| formula | symmetry | method | remark | result |
|---|---|---|---|---|
| MgSr₂SbAs | Cmc2₁ | PET-OMat-S (machine-learned potential) | - | shear modulus (VRH average) 22.40 GPa; modulus of elasticity (Hill average) 55.53 GPa; maximum phonon frequency at Γ (simulation cell) 245.7 cm^-1; energy relative to the composition-weighted average of Sr₂MgSb₂ and Sr₂MgAs₂ in their Cmc21 forms -2.053 meV per atom; Poisson's ratio ν_H in the Hill approximation 0.239; polycrystalline longitudinal sound velocity 3.988 km/s |
| K₆OTe₂ | Fm3̄m | MACE-MPA-0 (machine-learned potential) | - | shear modulus (VRH average) 8.42 GPa; modulus of elasticity (Hill average) 20.52 GPa; elastic stiffness constant C11 31.90 GPa; elastic stiffness constant C12 2.34 GPa; elastic stiffness constant C44 5.67 GPa; Poisson's ratio ν_H in the Hill approximation 0.220 |
| AcCsF₄ | P4/mmm | PBEsol+SOC | - | shear modulus (VRH average) 23.33 GPa; modulus of elasticity (Hill average) 60.73 GPa; elastic stiffness constant C11 102.5 GPa; elastic stiffness constant C12 31.81 GPa; elastic stiffness constant C13 29.06 GPa |
| hafnium molybdate | P3̄m1 | vdW-DF2 | doubtful: the cell is unstable against strain in DFT | shear modulus (VRH average) 17.40 GPa; modulus of elasticity (Hill average) 44.32 GPa; elastic stiffness constant C11 111.4 GPa; elastic stiffness constant C12 55.31 GPa; elastic stiffness constant C13 20.41 GPa; elastic stiffness constant C33 17.37 GPa |
| NaGeNO | Pmmn | MACE-MPA-0 (machine-learned potential) | - | shear modulus (VRH average) 60.58 GPa; modulus of elasticity (Hill average) 150.1 GPa; Poisson's ratio ν_H in the Hill approximation 0.239; polycrystalline longitudinal sound velocity 6.096 km/s; polycrystalline transverse sound velocity 3.569 km/s; Debye temperature (elastic) 530.3 K |
| Mo₄TiNb | P3m1 | PET-MAD-S 1.6 (machine-learned potential) | - | shear modulus (VRH average) 67.20 GPa; modulus of elasticity (Hill average) 177.2 GPa; elastic stiffness constant C11 249.9 GPa; elastic stiffness constant C12 120.9 GPa; elastic stiffness constant C13 119.3 GPa; elastic stiffness constant C33 247.6 GPa |
| Rb₄H₄TeSSe₂ | Cm | PET-OMat-S+D3(BJ) (machine-learned potential) | - | shear modulus (VRH average) 4.36 GPa; modulus of elasticity (Hill average) 11.64 GPa; Poisson's ratio ν_H in the Hill approximation 0.334; polycrystalline longitudinal sound velocity 2.342 km/s; polycrystalline transverse sound velocity 1.169 km/s; Debye temperature (elastic) 127.4 K |
| PtVGe | P2₁/m | PET-OMat-S (machine-learned potential) | - | shear modulus (VRH average) 57.48 GPa; modulus of elasticity (Hill average) 154.9 GPa; Poisson's ratio ν_H in the Hill approximation 0.347; polycrystalline longitudinal sound velocity 4.545 km/s; polycrystalline transverse sound velocity 2.198 km/s; Debye temperature (elastic) 299.4 K |
| Zr8FeNiCo2 | P422 | EAM (force field) | doubtful: it relaxed to a cell whose proportions differ from the given one's by over 8% | shear modulus (VRH average) 37.53 GPa; modulus of elasticity (Hill average) 102.6 GPa; maximum phonon frequency at Γ (simulation cell) 266.3 cm^-1; energy relative to the composition-weighted average of Zr₄FeCo and Zr₄NiCo in their I422 forms -0.002 meV per atom; Poisson's ratio ν_H in the Hill approximation 0.366; polycrystalline longitudinal sound velocity 4.913 km/s |
| Sc₆Mg₂N | Fm3̄m | PET-OMAD-S (machine-learned potential) | - | shear modulus (VRH average) 33.70 GPa; modulus of elasticity (Hill average) 85.14 GPa; elastic stiffness constant C11 85.17 GPa; elastic stiffness constant C12 47.35 GPa; elastic stiffness constant C44 49.60 GPa; Poisson's ratio ν_H in the Hill approximation 0.263 |
| AgCo₂Si₂ | P4/mbm | MACE-MPA-0 (machine-learned potential) | - | shear modulus (VRH average) 59.43 GPa; modulus of elasticity (Hill average) 161.7 GPa; elastic stiffness constant C11 269.8 GPa; elastic stiffness constant C12 170.6 GPa; elastic stiffness constant C13 118.0 GPa; elastic stiffness constant C33 392.8 GPa |
| InGa4P3As2 | Imm2 | GFN1-xTB (tight binding) | - | shear modulus (VRH average) 34.52 GPa; modulus of elasticity (Hill average) 88.35 GPa; Poisson's ratio ν_H in the Hill approximation 0.280; Vickers hardness predicted by an empirical model 5.212 GPa; polycrystalline longitudinal sound velocity 4.993 km/s; polycrystalline transverse sound velocity 2.761 km/s |
| AgHSe | Aem2 | PET-OMat-S+D3(BJ) (machine-learned potential) | - | shear modulus (VRH average) 7.46 GPa; modulus of elasticity (Hill average) 19.63 GPa; Poisson's ratio ν_H in the Hill approximation 0.315 |
| PtPd5 | P-6m2 | EAM (force field) | - | shear modulus (VRH average) 54.64 GPa; modulus of elasticity (Hill average) 150.8 GPa; elastic stiffness constant C11 309.8 GPa; elastic stiffness constant C12 188.6 GPa; elastic stiffness constant C13 144.0 GPa; elastic stiffness constant C33 308.7 GPa |
| HfNH | F4̄3m | PET-OMAD-S (machine-learned potential) | - | shear modulus (VRH average) 120.4 GPa; modulus of elasticity (Hill average) 298.9 GPa; elastic stiffness constant C11 376.5 GPa; elastic stiffness constant C12 100.6 GPa; elastic stiffness constant C44 109.9 GPa; Poisson's ratio ν_H in the Hill approximation 0.241 |
| Mg2HfTiO6 | R3 | PBEsol | - | shear modulus (VRH average) 81.45 GPa; modulus of elasticity (Hill average) 208.9 GPa; maximum phonon frequency at Γ (simulation cell) 677.9 cm^-1; energy relative to the composition-weighted average of MgTiO₃ and MgHfO₃ in their R3̄ forms 4.540 meV per atom; Poisson's ratio ν_H in the Hill approximation 0.282; polycrystalline longitudinal sound velocity 6.858 km/s |
| Mg₂Zr₃ | R3̄m | EAM (force field) | - | shear modulus (VRH average) 23.26 GPa; modulus of elasticity (Hill average) 65.59 GPa; elastic stiffness constant C11 195.4 GPa; elastic stiffness constant C12 94.93 GPa; elastic stiffness constant C13 72.40 GPa; elastic stiffness constant C33 226.6 GPa |
| Hg3Cd5S5Se3 | P3m1 | PBEsol | - | shear modulus (VRH average) 15.82 GPa; modulus of elasticity (Hill average) 43.42 GPa; elastic stiffness constant C11 79.41 GPa; elastic stiffness constant C12 49.76 GPa; elastic stiffness constant C13 41.03 GPa; elastic stiffness constant C33 89.08 GPa |
| Ga₅FeLa | P4/mmm | PET-OMat-S (machine-learned potential) | not the ground state | shear modulus (VRH average) 49.87 GPa; modulus of elasticity (Hill average) 121.9 GPa; elastic stiffness constant C11 142.5 GPa; elastic stiffness constant C12 23.88 GPa; elastic stiffness constant C13 48.97 GPa; elastic stiffness constant C33 130.1 GPa |
| Li2Lu2STe3 | C2 | PBEsol | - | shear modulus (VRH average) 5.89 GPa; modulus of elasticity (Hill average) 16.45 GPa; Poisson's ratio ν_H in the Hill approximation 0.395; polycrystalline longitudinal sound velocity 2.571 km/s; polycrystalline transverse sound velocity 1.071 km/s |
| BaAu2BAs | I4mm | PET-OMat-S (machine-learned potential) | - | shear modulus (VRH average) 13.29 GPa; modulus of elasticity (Hill average) 36.82 GPa; elastic stiffness constant C11 116.7 GPa; elastic stiffness constant C12 42.89 GPa; elastic stiffness constant C13 36.77 GPa; elastic stiffness constant C33 54.58 GPa |
| Cu₃W₂MoTi₃Hf₃ | Imm2 | PET-MAD-S 1.6 (machine-learned potential) | - | shear modulus (VRH average) 54.31 GPa; modulus of elasticity (Hill average) 144.9 GPa; maximum phonon frequency at Γ (simulation cell) 258.1 cm^-1; energy relative to the composition-weighted average of HfTiMoCu and HfTiWCu in their F4̄3m forms -4.201 meV per atom; Poisson's ratio ν_H in the Hill approximation 0.334; polycrystalline longitudinal sound velocity 4.365 km/s |
| K₃PSe₃S | Cm | PBEsol | - | shear modulus (VRH average) 4.73 GPa; modulus of elasticity (Hill average) 12.87 GPa; Poisson's ratio ν_H in the Hill approximation 0.361; polycrystalline longitudinal sound velocity 2.745 km/s; polycrystalline transverse sound velocity 1.279 km/s |
| In₂AuSbTe₂ | I4̄m2 | rVV10 | - | shear modulus (VRH average) 12.49 GPa; modulus of elasticity (Hill average) 33.97 GPa; elastic stiffness constant C11 59.78 GPa; elastic stiffness constant C12 26.75 GPa; elastic stiffness constant C13 35.33 GPa; elastic stiffness constant C33 49.96 GPa |
| Fe4Ni5 | I4/mmm | EAM (force field) | - | shear modulus (VRH average) 57.50 GPa; modulus of elasticity (Hill average) 152.2 GPa; elastic stiffness constant C11 264.6 GPa; elastic stiffness constant C12 38.40 GPa; elastic stiffness constant C13 128.0 GPa; elastic stiffness constant C33 177.2 GPa |
| Al₂AgZr | P4/mmm | PET-MAD-S 1.6 (machine-learned potential) | - | shear modulus (VRH average) 54.37 GPa; modulus of elasticity (Hill average) 137.6 GPa; elastic stiffness constant C11 149.4 GPa; elastic stiffness constant C12 66.46 GPa; elastic stiffness constant C13 76.19 GPa; elastic stiffness constant C33 141.8 GPa |
| In4AsBi3 | P-43m | HSE06 | - | shear modulus (VRH average) 19.65 GPa; modulus of elasticity (Hill average) 50.70 GPa; elastic stiffness constant C11 58.19 GPa; elastic stiffness constant C12 31.32 GPa; elastic stiffness constant C44 25.35 GPa; Poisson's ratio ν_H in the Hill approximation 0.290 |
| Ni₅PdPtFe | P4/mmm | EAM (force field) | - | shear modulus (VRH average) 49.16 GPa; modulus of elasticity (Hill average) 134.2 GPa; elastic stiffness constant C11 228.7 GPa; elastic stiffness constant C12 132.7 GPa; elastic stiffness constant C13 157.5 GPa; elastic stiffness constant C33 165.6 GPa |
| In3Ga4PAs6 | Cm | PET-OMat-S (machine-learned potential) | - | shear modulus (VRH average) 31.86 GPa; modulus of elasticity (Hill average) 80.05 GPa; Poisson's ratio ν_H in the Hill approximation 0.256; Vickers hardness predicted by an empirical model 4.811 GPa; polycrystalline longitudinal sound velocity 4.374 km/s; polycrystalline transverse sound velocity 2.504 km/s |
| HgAu₂SiTe₄ | I4̄2m | PBEsol | - | shear modulus (VRH average) 15.66 GPa; modulus of elasticity (Hill average) 42.88 GPa; elastic stiffness constant C11 68.96 GPa; elastic stiffness constant C12 47.45 GPa; elastic stiffness constant C13 49.48 GPa; elastic stiffness constant C33 62.30 GPa |
| TlNaK₂I₄ | P2/m | PET-OMat-S (machine-learned potential) | - | shear modulus (VRH average) 5.98 GPa; modulus of elasticity (Hill average) 15.51 GPa; Poisson's ratio ν_H in the Hill approximation 0.298; polycrystalline longitudinal sound velocity 2.310 km/s; polycrystalline transverse sound velocity 1.240 km/s; Debye temperature (elastic) 117.3 K |
| Ca3Ag2Zn2P4 | P-3m1 | HSE06 | - | shear modulus (VRH average) 40.30 GPa; modulus of elasticity (Hill average) 100.9 GPa; elastic stiffness constant C11 145.6 GPa; elastic stiffness constant C12 58.47 GPa; elastic stiffness constant C13 30.92 GPa; elastic stiffness constant C33 98.46 GPa |